B1 SrO | PBE+D3 | mean electron effective mass 0.51 m_e; vs measured: electron mass 0.77 m_e (polaron, Hall mobility)
Sr₂InNbO₆ (P4/mmm) | r2SCAN (remark: doubtful) | mean electron effective mass 0.48 m_e
calcite-type SrCO₃, uniaxial [11̄00] strain of +3% | PBEsol | mean electron effective mass 0.69 m_e
K2Sn2AsSb (P3m1), -2% uniaxial strain along [1-100] | LDA (remark: doubtful: the gap is so narrow that the bands may be inverted) | mean electron effective mass 0.37 m_e
WO3 (Cmcm), +2.4% biaxial strain in the (010) plane | PBE | mean electron effective mass 0.36 m_e; vs measured: unstrained WO3 (P21/c): electron mass 0.9 m_e (298 K, approximate value)
GeTeO4 (Cmmm) | PBEsol | mean electron effective mass 0.83 m_e
ordered W₀.₇₅Mo₀.₂₅Te₂ (P6̄m2), (0001) biaxial strain, ε = +3% | rev-vdW-DF2 | mean electron effective mass 0.73 m_e
Ruddlesden-Popper Sr2SnO4 (I4/mmm), -2% biaxial strain in the (001) plane | r2SCAN | mean electron effective mass 0.36 m_e
Li₅F₃Cl₂ (R3̄m), at 1.5 GPa | r2SCAN | mean electron effective mass 0.76 m_e
TiO₂ (P3₂21) | LDA | mean electron effective mass 1.77 m_e; vs measured: TiO2 (anatase, I41/amd): electron mass 1 m_e (approximate)
Al5PAs2Sb2 (Cm), +2.4% uniaxial strain along [001], other dimensions held | PBE (remark: doubtful) | mean electron effective mass 0.37 m_e
WMoS2Se2 (Cm), -1.5% biaxial strain in the (100) plane | LDA | mean electron effective mass 0.57 m_e